optB86b-vdW predicts that Cd2HfAlPd4 (space group No. 123) (superlattice period 1 + 1) has a density of states within about 0.4 eV of the Fermi level of 0.463 states/eV per atom.
r2SCAN-L predicts that TiNi2SiGe (space group No. 107) (superlattice period 1 + 1) has a density of states within about 0.4 eV of the Fermi level of 0.727 states/eV per atom.
LDA gives TiNbMoCu (space group No. 47) (superlattice period 2 + 2) a density of states within about 0.4 eV of the Fermi level of 0.883 states/eV per atom.
MS2 predicts that TaPt2 (space group No. 63) has a density of states within about 0.4 eV of the Fermi level of 0.415 states/eV per atom.